the reactant complex of the gas-phase abstraction Mo(PhMe)2 + H → Mo(cyclo[C(CH2)CHCHCHCHCH])(PhMe) + H2 (doublet) was studied in PBE0-D3(BJ)//ωB97X-D3(BJ) (remark: not checked against measurements), where its ΔH(298 K) relative to separated reactants equals -1.3 kJ/mol.
A free-standing 1.06 nm diameter [001] nanowire of Al3Ti (space group I4/mmm) (D022 structure, 48 atoms per repeat, as Al36Ti12, in a competing spin state with moments of up to 0.99 μB that sum to 3.7 μB) was studied in DFT (r2SCAN) (remark: partly reconstructed from the ideal cut; magnetic here, unlike the bulk, perhaps spuriously; functionals differ widely on its moments), where its ΔE per 48-atom cell with respect to the magnetic configuration with moments of up to 1.07 μB totalling 1.72 μB equals 0.089 eV.
A C atom (bonded to 3 H and C; one of 2 alike) of intact adsorbed acetylacetone (enol) on dried amorphous SiO2, with strained, exposed Si and 1.4 free OH per nm² (coverage 0.69 per nm²) was studied in PBEsol ΔSCF on r²SCAN+rVV10 geometries (remark: not checked against measurements; one small patch, and a learned potential made the glass; the surface is metastable, as it has a lower form; at best metastable, as a reacted form is lower), where its core-level shift of C 1s with respect to the C bonded to 3 H and C in gaseous acetylacetone, averaged over 2 such atoms equals 0.21 eV.
A Ga atom (bonded to 5 O; to 4 O without the defect; 2.84 Å from the defect) at an O vacancy (charge 0; the missing O was bonded to 3 Ga; nearest metals Ga at 1.4 Å, Ga at 1.5 Å, Ga at 2.8 Å, Ga at 3.2 Å and Ga at 3.3 Å) in amorphous Ga2O3 was studied in DFT (r2SCAN) (remark: not checked against measurements; a learned potential made the glass; with the core hole its sign may differ), where its initial-state ΔBE(Ga 1s) vs. the Ga mean in the defect-free film equals 0.20 eV and its initial-state chemical shift of the Ga 1s XPS binding energy from the same atom's defect-free value equals 0.09 eV.